Within r2SCAN+U, CuMgP2O7 (#2) is found to have a largest spin moment within a sphere of 0.76 μB. Within DFT (r2SCAN), Mo4MnSi3 (I4/mcm) is found to have a largest spin moment within a sphere of 2.72 μB. Within DFT (r2SCAN), LaFe2Ga3 (#63) is found to have a largest spin moment within a sphere of 2.55 μB and a best other order less best altermagnet of -390 meV per magnetic atom. Fe3Ir3Ga2 (#47) was studied in DFT (r2SCAN), where its largest spin moment within a sphere equals 3.23 μB. Within DFT (r2SCAN), Y12Co5Ga (#71) is found to have a largest spin moment within a sphere of 1.53 μB. VNiPd2 (#139) was studied in DFT (r2SCAN), where its largest spin moment within a sphere equals 1.29 μB. Ba2MnPtO6 (#164) was studied in r2SCAN+U, where its largest spin moment within a sphere equals 2.59 μB. Within DFT (r2SCAN), AcFeN3 (#12) is found to have a largest spin moment within a sphere of 1.75 μB. monoclinic CuNb2O6 (P21/c) was studied in DFT (r2SCAN), where its largest spin moment within a sphere equals 0.69 μB and its best other order less best altermagnet equals -2.9 meV per magnetic atom. FeNpBr6 (#162) was studied in r2SCAN+U+rVV10, where its largest spin moment within a sphere equals 3.66 μB. Within r2SCAN+U, Mg2TiTa2O8 (C2/c) is found to have a largest spin moment within a sphere of 1.30 μB. Within DFT (r2SCAN), Mn2FeAl (#47) is found to have a largest spin moment within a sphere of 3.38 μB. V6ZnAl5 (#71) was studied in DFT (r2SCAN), where its largest spin moment within a sphere equals 1.76 μB. Within r2SCAN+U, PbFe2V2O8F2 (C2/m) is found to have a largest spin moment within a sphere of 4.02 μB and a best other order less best altermagnet of -0.3 meV per magnetic atom. BaNiRh2 (#160) was studied in DFT (r2SCAN), where its largest spin moment within a sphere equals 0.61 μB. Na3Cr(PO4)2 (#12) was studied in r2SCAN+U, where its largest spin moment within a sphere equals 2.45 μB. Within r2SCAN+U, LiBaMnO3 (Cmcm) is found to have a largest spin moment within a sphere of 3.22 μB. W2CrAl (Immm) was studied in DFT (r2SCAN), where its largest spin moment within a sphere equals 1.86 μB. BeCr2PaO6 (#1) was studied in r2SCAN+U, where its largest spin moment within a sphere equals 3.00 μB. 1T-Li2MnO2 was studied in r2SCAN+U, where its largest spin moment within a sphere equals 4.28 μB. Within DFT (r2SCAN), Na3OsO5 (P3121) is found to have a largest spin moment within a sphere of 0.35 μB. FeAl5 (#51) was studied in DFT (r2SCAN), where its largest spin moment within a sphere equals 1.01 μB. Ti12CuSn3 (#47) was studied in DFT (r2SCAN), where its largest spin moment within a sphere equals 0.79 μB. BaZnFeF7 (#14) was studied in r2SCAN+U, where its largest spin moment within a sphere equals 4.04 μB and its best other order less best altermagnet equals -0.6 meV per magnetic atom.